BaHgS2 (space group R-3m)
functional: PET-OMat-S (machine-learned potential)
remark: without LO-TO splitting
highest-frequency Γ mode without LO–TO splitting: 353 cm-1

PbGe5P6 (space group Cm, #8)
functional: rVV10
remark: without LO-TO splitting
highest-frequency Γ mode without LO–TO splitting: 346 cm-1